DFT results

Crystal & Case & Theory & Remark & Result \\
\hline
amorphous GaZnO_x (Ga/Zn = 5/1) & O atom (neighbours Ga at 1.84 Å (which has 4 O), Zn at 2.04 Å (3 O), Zn at 2.06 Å (4 O), Zn at 2.10 Å (5 O); 2.65 Å from the defect) at an O vacancy (charge 0; the missing O was bonded to 1 Ga and 2 Zn; nearest metals Ga at 1.5 Å, Zn at 1.6 Å, Zn at 2.5 Å, Ga at 3.2 Å and Ga at 3.5 Å) & LAK with a full core hole on r2SCAN geometries & such values missed their lab check; a learned potential made the glass & O K-edge XAS onset shift vs. the same atom in the defect-free structure 0.08 eV; O K-edge NEXAFS centroid shift referenced to the same atom without the defect -0.04 eV \\
amorphous InZnO_x (In/Zn = 1/1) & O atom (of those within 4 Å) whose 1s level changes most at an O vacancy (charge +2) & r2SCAN with a full core hole & such values missed their lab check; a learned potential made the glass; some sites aren't minima in HSE06; some sites include a lasting rearrangement of the glass & change in onset energy of an atom's O K-edge absorption on introducing the defect, highest of 32 sites 0.66 eV; standard deviation (1σ) of the O K-edge absorption onset shift over 32 sites 0.40 eV; O K-edge XANES onset energy shift with respect to the same atom in the defect-free host, averaged over the 9 sites where the absorber is bonded to 2 In and 2 Zn -0.20 eV; averaged shift in the absorption threshold energy of the O K edge relative to the same atom without the defect, 4 sites bonded to 3 In -0.12 eV; O K-edge XANES onset energy shift with respect to the same atom in the defect-free host, averaged over the 8 sites where the absorber is bonded to 3 In and 1 Zn -0.13 eV; O K-edge XANES onset energy shift with respect to the same atom in the defect-free host, averaged over the 6 sites where the absorber is bonded to 1 In and 3 Zn -0.11 eV \\
amorphous In-Ga-Zn-O (In:Ga:Zn = 1:3:2) & O atom (of a hydroxyl; neighbours Ga at 1.91 Å (which has 5 O), Zn at 2.07 Å (5 O); H at 0.971 Å; 0.97 Å from the defect) at interstitial H (charge +1; as a hydroxyl; nearest metals Ga at 2.3 Å, Ga at 2.4 Å, Zn at 2.5 Å, Zn at 2.9 Å and Ga at 3.1 Å) & LAK with a full core hole on r2SCAN geometries & such values missed their lab check; a learned potential made the glass; includes a lasting rearrangement of the glass & O K-edge XAS onset shift vs. the same atom in the defect-free structure 1.50 eV; O K-edge NEXAFS centroid shift referenced to the same atom without the defect 1.02 eV \\
amorphous InGaZnO4 & O atom (of those within 4 Å) whose 1s level changes most at an O vacancy (charge +2) & r2SCAN with half a core hole & such values missed their lab check; a learned potential made the glass; some sites include a lasting rearrangement of the glass & change in onset energy of an atom's O K-edge absorption on introducing the defect, highest of 71 sites 1.11 eV; standard deviation (1σ) of the O K-edge absorption onset shift over 71 sites 0.40 eV; O K-edge XANES onset energy shift with respect to the same atom in the defect-free host, averaged over the 5 sites where the absorber is bonded to 2 In and 1 Ga -0.55 eV; averaged shift in the absorption threshold energy of the O K edge relative to the same atom without the defect, 3 sites bonded to 3 In -0.16 eV \\
amorphous In-Ga-Zn-O (In:Ga:Zn = 1:4:1) & O atom (neighbours Ga at 1.86 Å (which has 4 O), Ga at 1.96 Å (3 O), In at 2.14 Å (6 O); 2.28 Å from the defect) at an O vacancy (charge 0; the missing O was bonded to 3 Ga; nearest metals Ga at 1.2 Å, Ga at 1.7 Å, Ga at 3.0 Å, Zn at 3.1 Å and Ga at 3.5 Å) & LAK with a full core hole on r2SCAN geometries & such values missed their lab check; a learned potential made the glass & O K-edge XAS onset shift vs. the same atom in the defect-free structure 0.12 eV; O K-edge NEXAFS centroid shift referenced to the same atom without the defect -0.30 eV \\
amorphous In-Ga-Zn oxide (In:Ga:Zn = 1:2:1) & O atom (of a hydroxyl; neighbours Ga at 1.89 Å (which has 5 O), Zn at 2.00 Å (4 O); H at 0.976 Å; 0.98 Å from the defect) at interstitial H (charge +1; as a hydroxyl; nearest metals Ga at 2.4 Å, Zn at 2.6 Å, Ga at 2.7 Å, Ga at 3.3 Å and In at 3.4 Å) & r2SCAN with a full core hole & such values missed their lab check; a learned potential made the glass & O K-edge XAS onset shift vs. the same atom in the defect-free structure 2.44 eV; O K-edge NEXAFS centroid shift referenced to the same atom without the defect 1.01 eV \\
amorphous GaZnO_x (Ga/Zn = 2/1) & O atom (neighbours Ga at 1.97 Å (which has 4 O), Zn at 1.97 Å (4 O), Zn at 2.10 Å (4 O), Zn at 2.11 Å (4 O); 3.89 Å from the defect) at an O vacancy (charge 0; the missing O was bonded to 3 Ga; nearest metals Ga at 1.6 Å, Ga at 1.7 Å, Zn at 3.4 Å, Zn at 3.4 Å and Ga at 3.5 Å) & LAK with a full core hole on r2SCAN geometries & such values missed their lab check; a learned potential made the glass; includes a lasting rearrangement of the glass & O K-edge XAS onset shift vs. the same atom in the defect-free structure -0.08 eV; O K-edge NEXAFS centroid shift referenced to the same atom without the defect -0.34 eV \\
amorphous GaZnO_x (Ga/Zn = 1/2) & O atom (neighbours Ga at 1.86 Å (which has 4 O), Zn at 2.02 Å (3 O), Zn at 2.03 Å (5 O), Zn at 2.15 Å (4 O); 2.67 Å from the defect) at an O vacancy (charge 0; the missing O was bonded to 1 Ga and 3 Zn; nearest metals Zn at 1.5 Å, Ga at 1.7 Å, Zn at 2.2 Å, Zn at 2.2 Å and Zn at 3.3 Å) & r2SCAN with a full core hole & such values missed their lab check; a learned potential made the glass & O K-edge XAS onset shift vs. the same atom in the defect-free structure -0.63 eV; O K-edge NEXAFS centroid shift referenced to the same atom without the defect -0.11 eV \\
amorphous In-Ga-Zn-O (In:Ga:Zn = 1:1:2) & O atom (of a hydroxyl; neighbours Ga at 1.93 Å (which has 4 O), Zn at 2.06 Å (4 O), In at 2.31 Å (6 O); H at 0.982 Å; 0.98 Å from the defect) at interstitial H (charge +1; as a hydroxyl; nearest metals Ga at 2.4 Å, Zn at 2.5 Å, Ga at 2.7 Å, Zn at 2.8 Å and In at 2.9 Å) & LAK with a full core hole on r2SCAN geometries & such values missed their lab check; a learned potential made the glass & O K-edge XAS onset shift vs. the same atom in the defect-free structure 2.27 eV; O K-edge NEXAFS centroid shift referenced to the same atom without the defect 0.98 eV \\
amorphous InZnO_x (In/Zn = 5/1) & O atom (of a hydroxyl; neighbours In at 2.17 Å (which has 6 O), In at 2.25 Å (6 O), In at 2.25 Å (5 O); H at 0.987 Å; 0.99 Å from the defect) at interstitial H (charge +1; as a hydroxyl; nearest metals In at 2.6 Å, In at 2.7 Å, In at 2.7 Å, In at 2.8 Å and In at 2.8 Å) & r2SCAN with half a core hole & such values missed their lab check; a learned potential made the glass & O K-edge XAS onset shift vs. the same atom in the defect-free structure 2.55 eV; O K-edge NEXAFS centroid shift referenced to the same atom without the defect 1.50 eV \\
amorphous In-Ga-Zn-O (In:Ga:Zn = 4:1:1) & O atom (of those within 4 Å) whose 1s level changes most at an O vacancy (charge +2) & r2SCAN with a full core hole & such values missed their lab check; a learned potential made the glass; some sites include a lasting rearrangement of the glass & averaged shift in the absorption threshold energy of the O K edge relative to the same atom without the defect, 5 sites bonded to 3 In -0.15 eV; averaged shift in the absorption threshold energy of the O K edge relative to the same atom without the defect, 6 sites bonded to 4 In -0.15 eV; shift of the O K-edge absorption onset relative to the same atom without the defect, mean over the 4 sites bonded to 1 In, 1 Ga and 1 Zn -0.33 eV; O K-edge absorption centroid shift relative to the same atom without the defect, averaged over 31 sites -0.12 eV; shift in the center of gravity of the O K-edge absorption spectrum relative to the same atom in the defect-free structure, lowest value among 31 sites -0.56 eV; maximum signed shift among 31 sites of the O K-edge NEXAFS centroid from that of the same atom in the defect-free cell 0.75 eV \\
a-In$_{2}$O$_{3}$ & O atom (neighbours In at 2.11 Å (which has 6 O), In at 2.13 Å (6 O), In at 2.20 Å (5 O), In at 2.35 Å (6 O); 2.3 Å from the defect) at an O vacancy (charge +2; the missing O was bonded to 4 In; nearest metals In at 2.1 Å, In at 2.3 Å, In at 2.6 Å, In at 2.7 Å and In at 3.3 Å) & LAK with a full core hole on r2SCAN geometries & such values missed their lab check; a learned potential made the glass & O K-edge XAS onset shift vs. the same atom in the defect-free structure -0.08 eV; O K-edge NEXAFS centroid shift referenced to the same atom without the defect 0.18 eV \\
amorphous InGaO_x (In/Ga = 3/1) & O atom (of a hydroxyl; neighbours In at 2.25 Å (which has 6 O), In at 2.25 Å (6 O), In at 2.63 Å (6 O); H at 0.972 Å; 0.97 Å from the defect) at interstitial H (charge +1; as a hydroxyl; nearest metals Ga at 2.5 Å, In at 2.5 Å, In at 2.6 Å, In at 2.6 Å and In at 3.1 Å) & LAK with a full core hole on r2SCAN geometries & such values missed their lab check; a learned potential made the glass & O K-edge XAS onset shift vs. the same atom in the defect-free structure 2.29 eV; O K-edge NEXAFS centroid shift referenced to the same atom without the defect 1.06 eV \\
amorphous In-Zn oxide (In:Zn = 1:2) & O atom (of a hydroxyl; neighbours Zn at 1.95 Å (which has 4 O), Zn at 1.99 Å (4 O), Zn at 2.04 Å (4 O); H at 1.030 Å; 1.03 Å from the defect) at interstitial H (charge +1; as a hydroxyl; nearest metals Zn at 2.4 Å, Zn at 2.6 Å, Zn at 2.6 Å, Zn at 2.6 Å and Zn at 2.7 Å) & LAK with a full core hole on r2SCAN geometries & such values missed their lab check; a learned potential made the glass; the structure isn't a minimum in HSE06 & O K-edge XAS onset shift vs. the same atom in the defect-free structure 1.32 eV; O K-edge NEXAFS centroid shift referenced to the same atom without the defect 1.22 eV \\
amorphous In-Ga-Zn-O (In:Ga:Zn = 2:1:3) & O atom (neighbours Zn at 1.98 Å (which has 4 O), Zn at 1.98 Å (4 O), Zn at 2.09 Å (4 O), In at 2.10 Å (5 O); 2.54 Å from the defect) at an O vacancy (charge +2; the missing O was bonded to 1 In, 1 Ga and 2 Zn; nearest metals Zn at 2.1 Å, Zn at 2.3 Å, In at 2.4 Å, Ga at 2.4 Å and Zn at 3.3 Å) & r2SCAN with a full core hole & such values missed their lab check; a learned potential made the glass & O K-edge XAS onset shift vs. the same atom in the defect-free structure -0.23 eV; O K-edge NEXAFS centroid shift referenced to the same atom without the defect 0.06 eV \\
amorphous InZnO_x (In/Zn = 1/3) & O atom (of a hydroxyl; neighbours Zn at 2.06 Å (which has 4 O), Zn at 2.07 Å (4 O), In at 2.18 Å (6 O); H at 0.979 Å; 0.98 Å from the defect) at interstitial H (charge +1; as a hydroxyl; nearest metals Zn at 2.3 Å, Zn at 2.5 Å, Zn at 2.5 Å, Zn at 2.5 Å and In at 2.6 Å) & r2SCAN with a full core hole & such values missed their lab check; a learned potential made the glass & O K-edge XAS onset shift vs. the same atom in the defect-free structure 2.24 eV; O K-edge NEXAFS centroid shift referenced to the same atom without the defect 0.75 eV \\
amorphous In-Ga-Zn-O (In:Ga:Zn = 1:1:4) & O atom (neighbours Ga at 1.92 Å (which has 4 O), Zn at 1.96 Å (4 O), Zn at 2.03 Å (3 O), Zn at 2.15 Å (5 O); 2.89 Å from the defect) at an O vacancy (charge 0; the missing O was bonded to 1 Ga and 2 Zn; nearest metals Ga at 1.5 Å, Zn at 1.7 Å, Zn at 2.2 Å, Zn at 3.1 Å and Zn at 3.2 Å) & r2SCAN with half a core hole & such values missed their lab check; a learned potential made the glass & O K-edge XAS onset shift vs. the same atom in the defect-free structure -0.48 eV; O K-edge NEXAFS centroid shift referenced to the same atom without the defect 0.06 eV \\
amorphous InZnO_x (In/Zn = 2/1) & O atom (neighbours Zn at 1.96 Å (which has 4 O), In at 2.18 Å (5 O), In at 2.19 Å (6 O), In at 2.20 Å (5 O); 2.42 Å from the defect) at an O vacancy (charge +2; the missing O was bonded to 2 In and 2 Zn; nearest metals Zn at 2.1 Å, In at 2.4 Å, Zn at 2.5 Å, In at 2.7 Å and In at 3.2 Å) & r2SCAN with half a core hole & such values missed their lab check; a learned potential made the glass & O K-edge XAS onset shift vs. the same atom in the defect-free structure -0.54 eV; O K-edge NEXAFS centroid shift referenced to the same atom without the defect -0.12 eV \\
amorphous GaZnO_x (Ga/Zn = 1/1) & O atom (of those within 4 Å) whose 1s level changes most at an O vacancy (charge +2) & r2SCAN with a full core hole & such values missed their lab check; a learned potential made the glass; most sites include a lasting rearrangement of the glass & averaged shift in the absorption threshold energy of the O K edge relative to the same atom without the defect, 5 sites bonded to 3 Ga 0.16 eV; O K-edge XANES onset energy shift with respect to the same atom in the defect-free host, averaged over the 5 sites where the absorber is bonded to 3 Ga and 1 Zn 0.27 eV; O K-edge XANES onset energy shift with respect to the same atom in the defect-free host, averaged over the 7 sites where the absorber is bonded to 1 Ga and 2 Zn -0.54 eV; O K-edge absorption centroid shift relative to the same atom without the defect, averaged over 36 sites -0.04 eV; shift in the center of gravity of the O K-edge absorption spectrum relative to the same atom in the defect-free structure, lowest value among 36 sites -0.54 eV; maximum signed shift among 36 sites of the O K-edge NEXAFS centroid from that of the same atom in the defect-free cell 0.59 eV \\
amorphous InGaO_x (In/Ga = 2/1) & O atom (of a hydroxyl; neighbours In at 2.09 Å (which has 7 O), In at 2.19 Å (6 O), In at 2.36 Å (6 O); H at 1.006 Å; 1.01 Å from the defect) at interstitial H (charge +1; as a hydroxyl; nearest metals In at 2.3 Å, In at 2.5 Å, In at 2.8 Å, In at 2.8 Å and In at 2.8 Å) & LAK with a full core hole on r2SCAN geometries & such values missed their lab check; a learned potential made the glass & O K-edge XAS onset shift vs. the same atom in the defect-free structure 2.16 eV; O K-edge NEXAFS centroid shift referenced to the same atom without the defect 1.44 eV \\
a-Ga$_{2}$O$_{3}$ & O atom (neighbours Ga at 1.83 Å (which has 4 O), Ga at 1.94 Å (5 O), Ga at 2.09 Å (5 O); 1.63 Å from the defect) at an O vacancy (charge +2; the missing O was bonded to 3 Ga; nearest metals Ga at 1.9 Å, Ga at 1.9 Å, Ga at 2.0 Å, Ga at 3.1 Å and Ga at 3.2 Å) & r2SCAN with a full core hole & such values missed their lab check; a learned potential made the glass & O K-edge XAS onset shift vs. the same atom in the defect-free structure -0.06 eV; O K-edge NEXAFS centroid shift referenced to the same atom without the defect -0.13 eV \\
amorphous In-Ga-Zn oxide (In:Ga:Zn = 3:2:1) & O atom (of those within 4 Å) whose 1s level changes most at an O vacancy (charge +2) & r2SCAN with half a core hole & such values missed their lab check; a learned potential made the glass; some sites aren't minima in HSE06; some sites include a lasting rearrangement of the glass & averaged shift in the absorption threshold energy of the O K edge relative to the same atom without the defect, 3 sites bonded to 3 In -0.74 eV; O K-edge XANES onset energy shift with respect to the same atom in the defect-free host, averaged over the 4 sites where the absorber is bonded to 3 In and 1 Ga 0.00 eV; averaged shift in the absorption threshold energy of the O K edge relative to the same atom without the defect, 3 sites bonded to 4 In -0.44 eV; O K-edge XANES onset energy shift with respect to the same atom in the defect-free host, averaged over the 3 sites where the absorber is bonded to 1 In and 2 Ga -0.15 eV; shift of the O K-edge absorption onset relative to the same atom without the defect, mean over the 5 sites bonded to 1 In, 1 Ga and 1 Zn -0.01 eV; shift of the O K-edge absorption onset relative to the same atom without the defect, mean over the 3 sites bonded to 1 In, 1 Ga and 2 Zn -0.61 eV \\
amorphous InGaO_x (In/Ga = 1/5) & hydroxyl's O at interstitial H (charge +1) & LAK with a full core hole on r2SCAN geometries & such values missed their lab check; a learned potential made the glass; some sites include a lasting rearrangement of the glass & change in onset energy of an atom's O K-edge absorption on introducing the defect, highest of 32 sites 2.76 eV; standard deviation (1σ) of the O K-edge absorption onset shift over 32 sites 0.49 eV; averaged shift in the absorption threshold energy of the O K edge relative to the same atom without the defect, 14 sites bonded to 2 Ga 1.85 eV; O K-edge XANES onset energy shift with respect to the same atom in the defect-free host, averaged over the 5 sites where the absorber is bonded to 2 In and 1 Ga 2.10 eV; O K-edge XANES onset energy shift with respect to the same atom in the defect-free host, averaged over the 9 sites where the absorber is bonded to 1 In and 1 Ga 1.50 eV; O K-edge XANES onset energy shift with respect to the same atom in the defect-free host, averaged over the 4 sites where the absorber is bonded to 1 In and 2 Ga 1.87 eV \\
amorphous Ga-Zn oxide (Ga:Zn = 1:5) & O atom (neighbours Zn at 1.82 Å (which has 3 O), Zn at 2.00 Å (4 O), Zn at 2.06 Å (4 O), Zn at 2.16 Å (4 O); 2.46 Å from the defect) at an O vacancy (charge +2; the missing O was bonded to 4 Zn; nearest metals Zn at 2.1 Å, Zn at 2.3 Å, Zn at 2.3 Å, Zn at 2.4 Å and Zn at 2.9 Å) & r2SCAN with a full core hole & such values missed their lab check; a learned potential made the glass & O K-edge XAS onset shift vs. the same atom in the defect-free structure -0.45 eV; O K-edge NEXAFS centroid shift referenced to the same atom without the defect 0.02 eV \\
amorphous In-Ga-Zn-O (In:Ga:Zn = 3:1:1) & O atom (neighbours Ga at 1.86 Å (which has 4 O), In at 2.03 Å (4 O), Zn at 2.07 Å (4 O); 2.88 Å from the defect) at an O vacancy (charge +2; the missing O was bonded to 4 In; nearest metals In at 2.2 Å, In at 2.5 Å, In at 2.6 Å, In at 2.7 Å and In at 3.1 Å) & r2SCAN with a full core hole & such values missed their lab check; a learned potential made the glass & O K-edge XAS onset shift vs. the same atom in the defect-free structure -1.27 eV; O K-edge NEXAFS centroid shift referenced to the same atom without the defect -0.26 eV \\
amorphous In-Ga-Zn-O (In:Ga:Zn = 2:3:1) & O atom (of a hydroxyl; neighbours Ga at 1.91 Å (which has 4 O), Ga at 1.98 Å (5 O), In at 2.50 Å (6 O); H at 0.983 Å; 0.98 Å from the defect) at interstitial H (charge +1; as a hydroxyl; nearest metals Ga at 2.4 Å, Ga at 2.5 Å, Ga at 2.8 Å, Ga at 2.8 Å and In at 3.2 Å) & r2SCAN with half a core hole & such values missed their lab check; a learned potential made the glass & O K-edge XAS onset shift vs. the same atom in the defect-free structure 2.50 eV; O K-edge NEXAFS centroid shift referenced to the same atom without the defect 1.50 eV \\
amorphous In-Ga-Zn-O (In:Ga:Zn = 10:1:1) & O atom (neighbours In at 2.16 Å (which has 6 O), In at 2.16 Å (6 O), In at 2.18 Å (6 O), In at 2.19 Å (5 O); 3.65 Å from the defect) at an O vacancy (charge +2; the missing O was bonded to 2 In and 1 Ga; nearest metals Ga at 2.1 Å, In at 2.4 Å, In at 2.4 Å, Zn at 2.9 Å and In at 3.5 Å) & LAK with a full core hole on r2SCAN geometries & such values missed their lab check; a learned potential made the glass & O K-edge XAS onset shift vs. the same atom in the defect-free structure -0.18 eV; O K-edge NEXAFS centroid shift referenced to the same atom without the defect -0.03 eV \\
amorphous In-Ga-Zn oxide (In:Ga:Zn = 4:2:3) & O atom (neighbours Ga at 1.87 Å (which has 5 O), Zn at 1.97 Å (4 O), In at 2.11 Å (6 O); 3.07 Å from the defect) at an O vacancy (charge 0; the missing O was bonded to 1 In, 1 Ga and 1 Zn; nearest metals In at 1.4 Å, Zn at 1.9 Å, Zn at 2.7 Å, Ga at 3.1 Å and In at 3.4 Å) & r2SCAN with a full core hole & such values missed their lab check; a learned potential made the glass & O K-edge XAS onset shift vs. the same atom in the defect-free structure -0.22 eV; O K-edge NEXAFS centroid shift referenced to the same atom without the defect 0.17 eV \\
amorphous InGaO_x (In/Ga = 1/2) & O atom (neighbours Ga at 1.91 Å (which has 5 O), Ga at 1.93 Å (4 O), In at 2.21 Å (6 O), In at 2.35 Å (5 O); 2.06 Å from the defect) at an O vacancy (charge +2; the missing O was bonded to 1 In and 2 Ga; nearest metals In at 1.9 Å, Ga at 2.0 Å, Ga at 2.1 Å, In at 3.3 Å and In at 3.4 Å) & LAK with a full core hole on r2SCAN geometries & such values missed their lab check; a learned potential made the glass; includes a lasting rearrangement of the glass & O K-edge XAS onset shift vs. the same atom in the defect-free structure 0.11 eV; O K-edge NEXAFS centroid shift referenced to the same atom without the defect -0.94 eV \\
amorphous In-Ga-Zn-O (In:Ga:Zn = 1:3:6) & O atom (neighbours Ga at 1.90 Å (which has 4 O), Zn at 2.02 Å (4 O), In at 2.10 Å (5 O), Zn at 2.41 Å (5 O); 2.47 Å from the defect) at an O vacancy (charge 0; the missing O was bonded to 1 In, 1 Ga and 2 Zn; nearest metals Zn at 1.6 Å, Zn at 1.7 Å, In at 2.2 Å, Ga at 2.4 Å and Zn at 2.8 Å) & r2SCAN with a full core hole & such values missed their lab check; a learned potential made the glass & O K-edge XAS onset shift vs. the same atom in the defect-free structure -0.25 eV; O K-edge NEXAFS centroid shift referenced to the same atom without the defect -0.15 eV \\
amorphous In-Ga-Zn oxide (In:Ga:Zn = 2:1:1) & O atom (of those within 4 Å) whose 1s level changes most at an O vacancy (charge 0) & r2SCAN with a full core hole & such values missed their lab check; a learned potential made the glass; some sites may ionize in a larger cell; some sites include a lasting rearrangement of the glass & change in onset energy of an atom's O K-edge absorption on introducing the defect, highest of 33 sites 0.38 eV; standard deviation (1σ) of the O K-edge absorption onset shift over 33 sites 0.34 eV; O K-edge XANES onset energy shift with respect to the same atom in the defect-free host, averaged over the 4 sites where the absorber is bonded to 2 In and 1 Ga -0.29 eV; shift of the O K-edge absorption onset relative to the same atom without the defect, mean over the 6 sites bonded to 2 In, 1 Ga and 1 Zn -0.10 eV; averaged shift in the absorption threshold energy of the O K edge relative to the same atom without the defect, 3 sites bonded to 3 In -0.53 eV \\
amorphous InGaO_x (In/Ga = 1/1) & O atom (of a hydroxyl; neighbours Ga at 1.92 Å (which has 4 O), Ga at 1.98 Å (4 O); H at 0.977 Å; 0.98 Å from the defect) at interstitial H (charge +1; as a hydroxyl; nearest metals Ga at 2.4 Å, Ga at 2.5 Å, Ga at 2.5 Å, Ga at 2.6 Å and In at 3.2 Å) & r2SCAN with half a core hole & such values missed their lab check; a learned potential made the glass & O K-edge XAS onset shift vs. the same atom in the defect-free structure 1.64 eV; O K-edge NEXAFS centroid shift referenced to the same atom without the defect 1.25 eV \\